DFT results

crystal & symmetry & system & functional & remark & result & experimental value \\
\hline
monoclinic ordered Al$_{0.6}$Ga$_{0.4}$P$_{0.6}$As$_{0.4}$ & Cm, monoclinic & neutral antisite Al on the Ga sublattice (AlGa) (next to 3 As and 1 P), 30-atom cell & DFT (PBEsol) & doubtful & calculated widest gap near the Fermi level 1.194 eV & - \\
cubic ordered Hf$_{0.75}$Zr$_{0.25}$N & Pm-3m, cubic & Mo incorporated on the Zr sublattice (MoZr), 1 in 4 & DFT (PBE) & - & density of states within about 0.4 eV of the Fermi level 0.318 states/eV per atom & - \\
wurtzite GaAs & P63mc & (10-10) surface, 13.9 Å film & PBE+D3(BJ) & - & ionization potential 4.8 eV & GaAs (F-43m): ionisation energy = 5.5 eV (sum of gap and electron affinity) \\
Ga2Te2ClI & P2/m & sheet, 3 layers & HSE06@PBE & - & calculated smallest direct gap 2.461 eV & - \\